Calculated properties

HO2Sc (I4/m) | HSE06 | computed energy band gap 4.8 eV